First-principles data

optB86b-vdW gives a neutral Mo antisite on the Ni site (site 3 of 3) in MoNi₇ (#187) (24-atom host supercell, Mo-rich regime) (remark: doubtful: it includes the strain energy of another functional's geometry) a ΔEf of 0.4 eV.
PET-OMat-S (machine-learned potential) gives a neutral Hg antisite on the S site (next to 4 Hg) in CdHg₂S₃ (#119) (30-atom host supercell, chemical potentials taken from the elemental phases) a ΔEf of 1.6 eV.
optB86b-vdW predicts that a neutral Sn vacancy (site 2 of 2) in ordered Sn₀.₁₂₅Si₀.₃₇₅Ge₀.₅ (#6) (32-atom host supercell, chemical potentials taken from the elemental phases) (remark: doubtful: it includes the strain energy of another functional's geometry) has a ΔEf of 1.2 eV.
SCAN+rVV10 predicts that a neutral In vacancy (site 2 of 7) in ordered In₀.₈₇₅Ga₀.₁₂₅Se₀.₈₇₅S₀.₁₂₅ (#6) (32-atom host supercell, chemical potentials taken from the elemental phases) (remark: doubtful: it includes the strain energy of another functional's geometry) has a ΔEf of 2.8 eV.
DFT (r2SCAN) gives a neutral Au antisite on the La site in La₂Pd₃AuGa₄ (#115) (30-atom host supercell, chemical potentials taken from the elemental phases) a ΔEf of 3.3 eV.
DFT (PBEsol) gives a neutral Co vacancy (14-fold site) in Fe₂Co₃Pt (#123) (24-atom host supercell, chemical potentials taken from the elemental phases) a ΔEf of 1.8 eV.
hybrid DFT (HSE06) predicts that a neutral Ge vacancy (next to 5 Ge, 3 Mo and 2 Ti) in TiMoGe₄ (#12) (36-atom host supercell, chemical potentials taken from the elemental phases) (remark: doubtful: it includes the strain energy of another functional's geometry) has a ΔEf of 2.2 eV.
r2SCAN+D3(BJ)-ATM predicts that a neutral H interstitial defect in Mo₅RuPtAl (#25) (32-atom host supercell, chemical potentials taken from the elemental phases) (remark: doubtful: it includes the strain energy of another functional's geometry) has a ΔEf of 0.5 eV.
MACE-MPA-0+D3(BJ) (machine-learned potential) predicts that a neutral Cd vacancy (site 1 of 4) in Cd2ZnS2Te (P3m1) (36-atom cell, from the pure elements) has a ΔEf of 2.8 eV.
DFT (r2SCAN) gives a neutral Zr antisite on the Pt site (next to 4 Al and 8 Pt) in ZrPt₆Al (#123) (32-atom host supercell, chemical potentials taken from the elemental phases) a ΔEf of -1.4 eV.
MS-PBEl gives a neutral Pb vacancy in Pb₂GeBr₆ (#162) (27-atom host supercell, chemical potentials taken from the elemental phases) (remark: doubtful: it includes the strain energy of another functional's geometry) a ΔEf of 2.8 eV.
hybrid DFT (HSE06) gives a neutral Al vacancy (next to 8 Al and 4 Cu) in CuAl7 (P1) (32-atom cell, Al-rich) (remark: doubtful: it includes the strain energy of another functional's geometry) a ΔEf of 0.5 eV.
SCAN+rVV10 predicts that a neutral O vacancy (site 2 of 2) in ordered Ba₀.₅Sr₀.₅WO₄ (#119) (36-atom host supercell, chemical potentials taken from the elemental phases) (remark: doubtful: it includes the strain energy of another functional's geometry) has a ΔEf of 5.4 eV.
r2SCAN+rVV10 gives a neutral Rb vacancy in RbMnCl₂Br (#140) (40-atom host supercell, chemical potentials taken from the elemental phases) a ΔEf of 5.2 eV.
hybrid DFT (HSE06) predicts that a neutral Ti vacancy (6-fold site) in Ti₅Ga₃ (#15) (32-atom host supercell, Ga-rich regime) (remark: doubtful: it includes the strain energy of another functional's geometry) has a ΔEf of 1.2 eV.
r2SCAN+rVV10 predicts that a neutral Ge vacancy (site 5 of 5) in Sn4Ge5Si7 (P3m1) (48-atom cell, from the pure elements) (remark: doubtful) has a ΔEf of 1.2 eV.
PET-OMat-S (machine-learned potential) predicts that a neutral Ta antisite on the Nb site (site 3 of 4) in ordered Ta₀.₁₂₅Nb₀.₈₇₅P (#35) (32-atom host supercell, chemical potentials taken from the elemental phases) has a ΔEf of 0.1 eV.
DFT (r2SCAN) predicts that a neutral Ti vacancy in Y₂TiNbSi₂ (#115) (24-atom host supercell, chemical potentials taken from the elemental phases) has a ΔEf of 3.1 eV.
DFT (r2SCAN) gives a neutral Nb-on-Ti antisite in TiTa2NbC4 (P4/mmm) (32-atom cell, from the pure elements) a ΔEf of 1.0 eV.
DFT (r2SCAN) gives a neutral Se antisite on the Sb site (site 2 of 2) in Sc₅Sb₄Se (#71) (30-atom host supercell, chemical potentials taken from the elemental phases) a ΔEf of -1.3 eV.
DFT (PBEsol) gives a neutral Au vacancy (site 3 of 5) in Au₁₂Ag₃Cu (#123) (32-atom host supercell, chemical potentials taken from the elemental phases) a ΔEf of 0.9 eV.
SG4 predicts that a neutral S self-interstitial in Pt₃SeS₃Te₂ (#156) (36-atom host supercell, chemical potentials taken from the elemental phases) (remark: doubtful: it includes the strain energy of another functional's geometry) has a ΔEf of 0.8 eV.
MACE-MPA-0 (machine-learned potential) predicts that a neutral He interstitial defect in cotunnite-type CaH₂ (#62) (24-atom host supercell, Ca-rich regime) has a ΔEf of 0.3 eV.
DFT (PBEsol) predicts that a neutral Sc vacancy in Sc₃O (#182) (24-atom host supercell, O-rich regime) has a ΔEf of 0.1 eV.